formula  system  functional  remark  vertical level above valence band of orthorhombic Hf0.5Zr0.5O2 (charge 0 to +1) [eV]  relaxation energy after the vertical transition (charge 0 to +1) [eV]  mass-weighted displacement ΔQ between the charge states (+1/0) [amu^½ Å]
interstitial H near the orthorhombic Hf₀.₅Zr₀.₅O₂(100)/amorphous Al₂O₃ interface  amorphous Al₂O₃ layer, 1.4 Å away from interface 1, bonded to 1 oxygen when the charge is +1, and to 1 hafnium and 1 zirconium when it is -1  HSE06 hybrid DFT  one site in one model; a metastable level; the H stays a proton, with its electrons on the stack's own atoms; its depth differs with its charge; this method missed its lab check  4.08  1.16  4.2